Calculated properties

Ni$_{6}$Au$_{2}$NS (space group R$\bar{3}$m, #166) | r²SCAN | unscreened Drude ħω_p: 2.90 eV | minimum unscreened plasma energy over polarizations: 2.42 eV | solar absorptance of an opaque sample: 49 % | visible light transmittance of a 10 nm film: 36 % | bandwidth of hyperbolic dispersion: 0.00 eV | average interband dielectric loss factor ε″ over the 800–2500 nm band: 34
Ra$_{2}$YO$_{3}$Cl (space group P4/nmm, #129) | r²SCAN | shortest Y–O bond length: 2.14 Å | shortest Ra–O bond length: 2.64 Å | shortest Y–Cl bond length: 3.13 Å
CrN (space group F-43m) | HSE | calculated band-gap energy: 0.00 eV
Ta$_{3}$NbZn$_{8}$ (space group P3m1, #156) | r²SCAN | calculated band-gap energy: 0.00 eV
TiPt$_{6}$Ga (space group P4/mmm, #123) | r²SCAN | cell volume per atom: 15.0 A^3/atom
Bi$_{4}$TaO$_{8}$Cl (space group P4/mmm, #123) | r2SCAN shifted to the HSE06 gap | n(E ⊥ c) at 589 nm: 2.56 | refractive index n in the crystallographic c direction at λ = 589 nm: 2.45
CsAgTiO$_{3}$ (space group C2/c, #15) | r2SCAN + SOC | hole-band spin splitting: 0.00 meV | coefficient α of the SOC-induced valence-band spin splitting: 0.00 eV Å | conduction-electron spin splitting: 0.00 meV | conduction-band spin-splitting constant α: 0.00 eV Å
Y$_{2}$RuGa$_{3}$ (space group P6$_{3}$/mmc, #194) | r²SCAN | mean Y Bader volume: 15.8 Å3 | mean Ru Bader volume: 22.6 Å3 | mean Ga Bader volume: 19.0 Å3
Fe$_{4}$Co$_{3}$ (space group C2/m, #12) | r²SCAN | enthalpy of formation: -0.17 eV/atom
V$_{2}$Mo$_{13}$ (space group P$\bar{1}$, #2) | r²SCAN | C45: -9.8 GPa | C46: -19.9 GPa | C56: -4.5 GPa
NiZr$_{6}$N$_{4}$ (space group Cmcm, #63) | r²SCAN | enthalpy of formation: -1.54 eV/atom
RbAgPb$_{2}$Cl$_{7}$ (space group I$\bar{4}$m2, #119) | r2SCAN+rVV10 | cell volume per atom: 29.3 A^3/atom